Calculated properties

Co (space group P4<sub>1</sub>32), biaxial ε<sub>∥</sub> = -4.5%, (110) plane
functional: PET-OMat-S (machine-learned potential)
energy relative to the unstrained structure: 46.72 meV atom⁻¹
average in-plane normal stress (+ tensile, − compressive): -16.13 GPa